harmonic transition-state theory on RPBE//rev-vdW-DF2 run on formation of CHOH* and O* from HCOOH* on the Mo(110) slab with EtCp preadsorbed at a surface density of 2.3 nm⁻², simulation cell of 1.75 nm² in the surface plane finished: decadic logarithm of the forward rate coefficient in s⁻¹ at 200 °C = 6.3, decadic logarithm of the forward rate coefficient in s⁻¹ at 300 °C = 7.5, decadic logarithm of the forward rate coefficient in s⁻¹ at 400 °C = 8.4, base-10 logarithm of the per-site reverse rate constant in s⁻¹ at 300 °C and unit coverages = 2.3